Simulation summary

rearranged form of hydroxylated tetragonal SrTiO3(001), SrO-ended, with OH that bridge two Sr and lattice OH, after adsorbing 6.6 HF per nm², removal of one surface atom as H2O(g), 1.21 nm² cell; RPBE//r2SCAN+rVV10 (remark: not checked against measurements; a rebuilt layer, which a real surface needn't reach; an upper bound); energy of removal at the most favourable site found, using surface ligands where any are needed 0.27 eV
Ge(110) with one H on every top Ge atom after H→Br exchange of 2.2 per nm², removal of one surface atom as GeBr2(g), 1.36 nm² supercell; rev-vdW-DF2//r2SCAN+rVV10 (remark: not checked against measurements; an upper bound); energy of removal at the most favourable site found, using surface ligands where any are needed 3.23 eV
AlN(0001), with NH2 on three in four of the top Al atoms and NH3 on the rest, after replacing 9.0 NH2 per nm² by Br, removal of one surface atom as AlBr3(g), 1.00 nm² cell; HSE06//r2SCAN+rVV10 (remark: not checked against measurements; a rebuilt layer, which a real surface needn't reach; an upper bound; the polar slab has an unscreened field); energy of removal at the most favourable site found, using surface ligands where any are needed 0.65 eV
initially clean ZrN(100) after adsorption of 7.2 Br atoms per nm², removal of one surface atom as ZrBr4(g), 0.84 nm² supercell; RPBE//r2SCAN+rVV10 (remark: not checked against measurements; an upper bound); energy of removal at the most favourable site found, using surface ligands where any are needed 1.65 eV
4H-SiC(11-20) with 22.4 H per nm² adsorbed onto the initially bare surface, removal of one surface atom as CH4(g), 1.07 nm² supercell; RPBE//r2SCAN+rVV10 (remark: not checked against measurements; a rebuilt layer, which a real surface needn't reach; an upper bound); energy of removal at the most favourable site found, using surface ligands where any are needed 2.21 eV
rearranged amorphous SiO2 with free OH groups after adsorption of 4.1 HCl/nm², removal of one surface atom as H2O(g), 1.45 nm² supercell; RPBE//r2SCAN+rVV10 (remark: not checked against measurements; a rebuilt layer, which a real surface needn't reach; an upper bound; one patch of a glass that a learned potential made); energy of removal at the most favourable site found, using surface ligands where any are needed 0.15 eV
rearranged form of bare β-Si3N4(0001), after adsorbing 9.3 HF per nm², removal of one surface atom as NH3(g), 1.50 nm² cell; r2SCAN+rVV10 (remark: not checked against measurements; a rebuilt layer, which a real surface needn't reach; an upper bound); energy of removal at the most favourable site found, using surface ligands where any are needed 0.51 eV
initially clean InP(110) after adsorption of 4.1 O atoms per nm², removal of one surface atom as InO(g), 1.47 nm² supercell; r2SCAN+rVV10 (remark: not checked against measurements; a rebuilt layer, which a real surface needn't reach; an upper bound); energy of removal at the most favourable site found, using surface ligands where any are needed 5.94 eV